Computed values

Within DFT (PBEsol), LaB₂C [R-3m] is found to have a mass density of 5.695 g/cm³, a ⟨dNN⟩ of 1.774 Å, an a of 6.663 Å, a lattice parameter c of 11.78 Å and an average distance between La and its 6 nearest neighbours of 2.735 Å.

Within r²SCAN+D3(BJ), Mo₃V₂NbSi₂ [C2] is found to have an average volume per atom of 14.1 Å^3/atom.

Within DFT (PBEsol), a thin (001)-oriented layer of Ni₃Pt₄Ta₂ (thickness ≈ 8 Å, indices referred to the ordered cell, Ru substituted for the outermost Ni) is found to have a work function Φ of 4.57 eV.

Within SevenNet-0 (machine-learned potential), Cu3AgIn4Te8 [Cm] is found to have an average volume per atom of 32.2 Å^3/atom.